CsKS3 [Cmc21] by r2SCAN+rVV10 → volume 30 Å³ per atom